Compound, Symmetry, System, Functional, Remark, Result
trigonal W3S5Se, P3m1, -, GFN1-xTB (tight binding), doubtful: it relaxed to a cell whose proportions differ from the given one's by over 8%, average electron effective mass 0.60 m0
Fe2PdNi6, C2/m, -, SevenNet-0 (machine-learned potential), -, B0 182 GPa
tetragonal NaClF, I4/mmm, "+1.6% biaxial strain in the (110) plane, other dimensions held", HSE06, -, calculated band-gap energy 3.6 eV
cubic CrGa, Fd-3m, on the lattice of CrAl, PBEsol, -, largest atomic spin magnetic moment 1.607 μ_B